First-principles data

CdHg3S2SeTe in Amm2, no. 38
functional: r2SCAN+D3(BJ)
remark: doubtful: it includes the strain energy of another functional's geometry
E_mix (ref. Cd4S2SeTe and Hg4S2SeTe, both Amm2): 10.07 meV per atom